{"formula": "indium vacancy near the a-HfO2/a-In3GaZn2O8 interface", "case": "a-In3GaZn2O8 side of interface 1, d = 3.2 Å", "xc": "HISS", "remark": "one site in one model; includes a wider rearrangement of the stack; the same calculation in HSE06 missed its lab check", "+1/0 CTL referenced to the VBM of amorphous In3GaZn2O8 [eV]": 1.46, "0/-1 CTL referenced to the VBM of amorphous In3GaZn2O8 [eV]": 1.61}
{"formula": "H_i near the a-Al2O3/a-In3GaZn2O8 interface", "case": "z = 2.1 Å into a-In3GaZn2O8 (z = 0 at interface 1), nearest bonded atoms 1 O at q = +1, 1 In and 1 Zn at q = -1", "xc": "HSE", "remark": "one site in one model; one charge is only metastable; includes a wider rearrangement of the stack; this method missed its lab check", "+1/-1 CTL referenced to the VBM of amorphous In3GaZn2O8 [eV]": 3.34, "energy from the +1/-1 transition level up to the amorphous In3GaZn2O8 CBM [eV]": -1.08, "+1/-1 CTL referenced to the VBM of amorphous Al2O3 [eV]": 3.18, "energy from the +1/-1 transition level up to the amorphous Al2O3 CBM [eV]": 2.26}